First-principles data

formula & system & method & remark & result \\
\hline
an isolated pair of neutral Be and Ta atoms & lowest electronic state found, positive if the Ta end is positive & scalar-relativistic r2SCAN & - & dipole moment at R = 1.6 Å 1.69 D; dipole moment at R = 1.8 Å 1.90 D; dipole moment at R = 2 Å 2.13 D; dipole moment at R = 2.2 Å 2.19 D \\
gaseous Cr(CO)6 & - & PBE0-D3(BJ) & - & total dipole moment 0.00 D; ε$_{HOMO}$ -7.42 eV; calculated HOMO/LUMO gap, ΔE$_{H}$-L 6.05 eV; ZPE correction to the electronic energy 136.6 kJ mol⁻¹; S°_298 455 J/(mol K); harmonic vibrational frequency of the most intense IR band 2100 cm⁻¹ \\
isolated system of one neutral silicon atom and one neutral hafnium atom & lowest electronic state found, positive when Hf carries the partial positive charge & scalar-relativistic r2SCAN & - & dipole moment at R = 0.6 Å 3.36 D; dipole moment at R = 0.7 Å 3.72 D; dipole moment at R = 0.8 Å 3.28 D; dipole moment at R = 0.9 Å 3.35 D; dipole moment at R = 1 Å 3.10 D; dipole moment at R = 1.1 Å 2.10 D \\
gaseous Mo(OB(OSiH3)2)(OH)F4 & - & ωB97X-D3(BJ) & - & permanent dipole moment 5.52 D \\
isolated system of one neutral carbon atom and one neutral zirconium atom & lowest electronic state found, positive when Zr carries the partial positive charge & scalar-relativistic r2SCAN & - & dipole moment at R = 0.125 Å 0.89 D; dipole moment at R = 0.15 Å 0.76 D; dipole moment at R = 0.2 Å 0.71 D; dipole moment at R = 0.25 Å 0.60 D; dipole moment at R = 0.3 Å 0.31 D; dipole moment at R = 0.35 Å 0.30 D \\
gaseous VCl3(SMe) & name: trichloro(methanethiolato)vanadium & ωB97M-V without VV10//ωB97X-D3(BJ) & - & total dipole moment 2.67 D \\
gaseous NbBr3 & - & PBE0-D3(BJ) & - & permanent electric dipole moment 0.94 D; ε$_{HOMO}$ -6.30 eV; calculated energy gap between the HOMO and LUMO 2.71 eV; zero-point correction 5.9 kJ mol⁻¹; absolute entropy at 298 K and standard pressure 384 J/(mol K) \\
isolated system of one neutral scandium atom and one neutral antimony atom & lowest electronic state found, positive when Sb carries the partial positive charge & scalar-relativistic r2SCAN & - & dipole moment at R = 0.6 Å -3.47 D; dipole moment at R = 0.7 Å -1.91 D; dipole moment at R = 0.8 Å -2.69 D; dipole moment at R = 0.9 Å -4.76 D; dipole moment at R = 1 Å -5.50 D; dipole moment at R = 1.1 Å -5.53 D \\
isolated system of one neutral phosphorus atom and one neutral krypton atom & lowest electronic state found, positive when Kr carries the partial positive charge & scalar-relativistic r2SCAN & - & dipole moment at R = 1.1 Å 3.06 D; dipole moment at R = 1.2 Å 3.17 D; dipole moment at R = 1.3 Å 3.36 D; dipole moment at R = 1.4 Å 3.54 D; dipole moment at R = 1.5 Å 3.69 D; dipole moment at R = 1.6 Å 3.79 D \\
gaseous WF4 & - & ωB97X-D3(BJ) & - & permanent dipole moment 0.01 D \\
gaseous Cu(hfac)(CNMe) & CNMe: methyl isocyanide, hfac: hexafluoroacetylacetonato & PBE0-D3(BJ) & - & total dipole moment 8.30 D; ε$_{HOMO}$ -6.79 eV; calculated HOMO/LUMO gap, ΔE$_{H}$-L 4.77 eV; ZPE correction to the electronic energy 300.9 kJ mol⁻¹; S°_298 591 J/(mol K); harmonic vibrational frequency of the most intense IR band 2314 cm⁻¹ \\
gaseous Al(MeCp)3 & - & PBE0-D3(BJ) & - & total dipole moment 0.68 D; ε$_{HOMO}$ -5.91 eV; calculated HOMO/LUMO gap, ΔE$_{H}$-L 5.20 eV; ZPE correction to the electronic energy 874.7 kJ mol⁻¹; S°_298 605 J/(mol K); harmonic vibrational frequency of the most intense IR band 819 cm⁻¹ \\
gaseous CrO2I2 & name: diiododioxochromium & ωB97M-V without VV10//ωB97X-D3(BJ) & - & total dipole moment 1.31 D \\
isolated system of one neutral boron atom and one neutral cadmium atom & lowest electronic state found, positive when Cd carries the partial positive charge & scalar-relativistic r2SCAN & - & dipole moment at R = 0.4 Å 0.06 D; dipole moment at R = 0.45 Å -0.22 D; dipole moment at R = 0.5 Å -2.41 D; dipole moment at R = 0.6 Å -2.47 D; dipole moment at R = 0.7 Å -1.80 D; dipole moment at R = 0.8 Å -1.44 D \\
gaseous TaF4(NCO) & name: tetrafluoro(isocyanato)tantalum & ωB97M-V without VV10//ωB97X-D3(BJ) & - & total dipole moment 0.74 D \\
gaseous Mo(CF3)F5 & - & PBE0-D3(BJ) & - & total dipole moment 0.09 D; ε$_{HOMO}$ -9.77 eV; calculated HOMO/LUMO gap, ΔE$_{H}$-L 4.52 eV; ZPE correction to the electronic energy 71.0 kJ mol⁻¹; S°_298 427 J/(mol K); harmonic vibrational frequency of the most intense IR band 1106 cm⁻¹ \\
gaseous Al(CH2CHCH2)(C2H5)2 & - & PBE0-D3(BJ) & - & permanent electric dipole moment 0.54 D; ε$_{HOMO}$ -6.53 eV; calculated energy gap between the HOMO and LUMO 5.86 eV; zero-point correction 523.8 kJ mol⁻¹; absolute entropy at 298 K and standard pressure 445 J/(mol K) \\
gaseous Mg(CF3)Cl & - & PBE0-D3(BJ) & - & total dipole moment 0.73 D; ε$_{HOMO}$ -8.44 eV; calculated HOMO/LUMO gap, ΔE$_{H}$-L 6.67 eV; ZPE correction to the electronic energy 37.1 kJ mol⁻¹; S°_298 347 J/(mol K); harmonic vibrational frequency of the most intense IR band 1040 cm⁻¹ \\
gaseous Zr(NHMe)(NMe2)3 & - & PBE0-D3(BJ) & - & total dipole moment 0.40 D; ε$_{HOMO}$ -5.66 eV; calculated HOMO/LUMO gap, ΔE$_{H}$-L 5.35 eV; ZPE correction to the electronic energy 778.1 kJ mol⁻¹; S°_298 609 J/(mol K); harmonic vibrational frequency of the most intense IR band 2959 cm⁻¹ \\
an isolated pair of neutral Ga and Te atoms & lowest electronic state found, positive if the Te end is positive & scalar-relativistic r2SCAN & the basis may hold a barely bound electron too tightly & dipole moment at R = 0.4 Å -1.72 D \\
isolated system of one neutral manganese atom and one neutral nickel atom & lowest electronic state found, positive when Ni carries the partial positive charge & scalar-relativistic r2SCAN & - & dipole moment at R = 0.6 Å -0.54 D; dipole moment at R = 0.7 Å -2.24 D; dipole moment at R = 0.8 Å -2.49 D; dipole moment at R = 0.9 Å -2.07 D; dipole moment at R = 1 Å -2.40 D; dipole moment at R = 1.1 Å 0.18 D \\
isolated system of one neutral beryllium atom and one neutral tin atom & lowest electronic state found, positive when Sn carries the partial positive charge & scalar-relativistic r2SCAN & - & dipole moment at R = 0.4 Å -0.11 D; dipole moment at R = 0.45 Å -0.28 D; dipole moment at R = 0.5 Å -0.67 D; dipole moment at R = 0.6 Å -0.96 D; dipole moment at R = 0.7 Å 0.47 D; dipole moment at R = 0.8 Å 0.31 D \\
gaseous Ni(N(CH3)2)Cp & - & ωB97X-D3(BJ) & - & permanent dipole moment 0.75 D \\
isolated system of one neutral titanium atom and one neutral yttrium atom & lowest electronic state found, positive when Y carries the partial positive charge & scalar-relativistic r2SCAN & - & dipole moment at R = 0.25 Å 1.14 D; dipole moment at R = 0.3 Å 1.46 D; dipole moment at R = 0.35 Å 1.20 D; dipole moment at R = 0.4 Å 0.26 D; dipole moment at R = 0.45 Å -0.96 D; dipole moment at R = 0.5 Å 1.81 D \\